HgS5Sn4 (R-3m); B1WC; theoretical energy band gap: 0.26 eV